r²SCAN+U gives Ni15VSi8O32 (Cm) a density of 5.25 g/cm³ and an energy above competing phases of 79 meV/atom.
HSE06 hybrid DFT gives cubic spinel Ge2SiN4 a theoretical least direct gap of 3.00 eV and a theoretical band gap with spin-orbit coupling of 2.99 eV.
r2SCAN meta-GGA gives KAu4In6 (P-6m2) a density of 9.83 g/cm³, an energy above competing phases of 7 meV/atom, a cohesive energy of 2.95 eV/atom and a states at Fermi level of 0.31 per eV per atom.
r²SCAN+rVV10 predicts that the (010) surface plane of Ni3B (trinickel boride) (Pnma) (spin-paired calculation) has a work function of 4.37 eV.
r2SCAN meta-GGA predicts that the (001) surface plane of Pd3Te (I4/mmm) has a surface energy of 0.13 J/m².
a search for hops corrected in HSE06 (with a learned potential, which alone relaxed some or all structures) predicts that thortveitite (scandium disilicate) has a migration barrier for interstitial Cu along the easiest path, by HSE06 of 0.74 eV.
r²SCAN+rVV10 gives the (11-21) surface plane of Zn2GeTe4 (P-3m1) a surface energy of 0.24 J/m².
r2SCAN meta-GGA predicts that La3ScMo8Al16 (I4/mmm) has a magnetic moment of 0.00 μB per atom.